Computed values

formula; system; theory; remark; result
gas-phase reaction AsH2Me → AsH + CH4; -; PBE0-D3(BJ); not checked against measurements; "ΔrH(298 K) 119.2 kJ mol⁻¹; ΔS(298 K, 1 bar) for the reaction 122 J/(mol K)"
gas-phase reaction AlH(CH3)I → AlH(CH3) + I; -; optB88-vdW//PBE0-D3(BJ); not checked against measurements; heat of reaction, ΔH, at 298 K 338.8 kJ mol⁻¹
gas-phase reaction HfCl4 + C6H5OH → Hf(OC6H5)Cl3 + HCl; "second reactant: a molecular model of a phenolic hydroxyl; surface modeled: an oxidised carbon mask, or a resist"; PBE0-D3(BJ)//ωB97X-D3(BJ); not checked against measurements; reaction enthalpy ΔHr (298 K) 5.3 kJ mol⁻¹
gas-phase reaction Al(CH3)2Cp → Al(CH3) + cyclo[CH(CH3)CHCHCHCH]; -; ωB97M-V//PBE0-D3(BJ); not checked against measurements; heat of reaction, ΔH, at 298 K 228.8 kJ mol⁻¹
the gas-phase reaction MoCl5 + SiH(OSiH3)3 → Mo(Si(OSiH3)3)Cl4 + HCl; "second reactant: a molecular model of a hydride; surface modeled: silica"; ωB97M-V//ωB97X-D3(BJ); "not checked against measurements; the new group bends back onto the metal, which a surface may not allow"; "reaction enthalpy ΔHr (298 K) 6.3 kJ mol⁻¹; Gibbs free energy of the products relative to the reactants at 100 °C and 1 bar 25.1 kJ mol⁻¹; Gibbs free energy of the products relative to the reactants at 200 °C and 1 bar 29.3 kJ mol⁻¹; Gibbs free energy of the products relative to the reactants at 300 °C and 1 bar 33.3 kJ mol⁻¹; Gibbs free energy of the products relative to the reactants at 400 °C and 1 bar 37.0 kJ mol⁻¹"
gas-phase reaction CH3N(CH3)CH2C(CH3)O → CH3N(CH2)CH3 + CH3CO; -; optB88-vdW//PBE0-D3(BJ); not checked against measurements; heat of reaction, ΔH, at 298 K 283.1 kJ mol⁻¹
protonolysis reaction SiH₂Cl₂(g) + HCOOH(g) → SiH₂ClOCHO(g) + HCl(g); -; CCSD(T)//ωB97X-D3(BJ); -; reaction enthalpy ΔHr (298 K) 1.0 kJ mol⁻¹
gas-phase reaction SnH3(OtBu) → SnH2 + tBuOH; -; r²SCAN-D4//PBE0-D3(BJ); not checked against measurements; ΔrH(298 K) 101.5 kJ mol⁻¹
gas-phase reaction TaF4(NHMe) → TaHF4 + HN=CH2; -; PBE0-D3(BJ); not checked against measurements; "ΔrH(298 K) 241.3 kJ mol⁻¹; ΔS(298 K, 1 bar) for the reaction 160 J/(mol K)"
exchange reaction RuF₅(g) + AlH₃(g) → RuHF₄(g) + AlH₂F(g); -; r²SCAN-D4//ωB97X-D3(BJ); not checked against measurements; reaction enthalpy ΔHr (298 K) -250.8 kJ mol⁻¹
gas-phase reaction Y(OiPr)3 + NH3 → Y(NH2)(OiPr)2 + iPrOH; -; PBE0-D3(BJ); not checked against measurements; "ΔrH(298 K) 78.7 kJ mol⁻¹; ΔS(298 K, 1 bar) for the reaction 20 J/(mol K)"
gas-phase reaction SiMe2(OMe)2 + H2O → SiMe(OH)(OMe)2 + CH4; -; r²SCAN-D4//PBE0-D3(BJ); -; ΔrH(298 K) -115.8 kJ mol⁻¹
protonolysis reaction ScCl₃(g) + HI(g) → ScCl₂I(g) + HCl(g); -; ωB97M-V//ωB97X-D3(BJ); this method missed its lab check on transition metals' reaction enthalpies; "reaction enthalpy ΔHr (298 K) 13.4 kJ mol⁻¹; Gibbs free energy of the products relative to the reactants at 100 °C and 1 bar 11.3 kJ mol⁻¹; Gibbs free energy of the products relative to the reactants at 200 °C and 1 bar 11.0 kJ mol⁻¹; Gibbs free energy of the products relative to the reactants at 300 °C and 1 bar 10.6 kJ mol⁻¹; Gibbs free energy of the products relative to the reactants at 400 °C and 1 bar 10.3 kJ mol⁻¹"
protonolysis reaction AlCl₃(g) + H₂O₂(g) → Al(OOH)Cl₂(g) + HCl(g); -; r²SCAN-D4//ωB97X-D3(BJ); -; reaction enthalpy ΔHr (298 K) -1.8 kJ mol⁻¹
gas-phase reaction Ru(PF3)5 → Ru(PF3)4 + PF3; -; PBE0-D3(BJ); the same calculation in ωB97M-V missed its lab check; "heat of reaction, ΔH, at 298 K 185.3 kJ mol⁻¹; reaction entropy change, ΔSr, at 298 K and 1 bar 185 J/(mol K)"
gas-phase reaction CH3NHCH2CH2N(CH3)CH3 → CH3N(CH2)CH3 + CH3NHCH2; -; rev-vdW-DF2//PBE0-D3(BJ); not checked against measurements; heat of reaction, ΔH, at 298 K 273.0 kJ mol⁻¹
gas-phase reaction Sc(MeCp)3 → Sc(cyclo[C(CH2)CHCHCHCH])(MeCp) + cyclo[C(CH3)CHCH2CHCH]; -; r²SCAN+rVV10//PBE0-D3(BJ); not checked against measurements; heat of reaction, ΔH, at 298 K 197.4 kJ mol⁻¹
NbCl₅ + SiCl₃ → NbCl₄ + SiCl₄ (abstraction, gas phase); -; PW6B95-D3(BJ)//ωB97X-D3(BJ); the same calculation in ωB97M-V missed its lab check on transition metals' reaction enthalpies; reaction enthalpy ΔHr (298 K) -168.2 kJ mol⁻¹
gas-phase reaction NHCHCHNH → NHCHCNH + H; -; r²SCAN+rVV10//PBE0-D3(BJ); not checked against measurements; heat of reaction, ΔH, at 298 K 363.3 kJ mol⁻¹
gas-phase reaction GeH3(iBu) → GeH4 + Me2C=CH2; -; r²SCAN-D4//PBE0-D3(BJ); not checked against measurements; ΔrH(298 K) 88.1 kJ mol⁻¹
gas-phase reaction Rh(C5Me5)(cod) + NH3 → Rh(NH2)(cod) + C5Me5H; cod: 1,5-cyclooctadiene; r²SCAN-D4//PBE0-D3(BJ); not checked against measurements; ΔrH(298 K) 208.7 kJ mol⁻¹
gas-phase reaction Cu(Me-amd) → Cu + Me-amd; Me-amd: N,N'-dimethylacetamidinate; r²SCAN+rVV10//PBE0-D3(BJ); not checked against measurements; heat of reaction, ΔH, at 298 K 250.8 kJ mol⁻¹
gas-phase reaction TiBr3 → TiBr2 + Br; -; ωB97M-V//PBE0-D3(BJ); "not checked against measurements; unsure, as CCSD(T) disagrees"; heat of reaction, ΔH, at 298 K 342.2 kJ mol⁻¹
the gas-phase reaction Al(CH3CH(CH2)CH3)Br2 → Al(CH3CHCH2)Br2 + CH3; -; RPBE//PBE0-D3(BJ); not checked against measurements; heat of reaction, ΔH, at 298 K 278.1 kJ mol⁻¹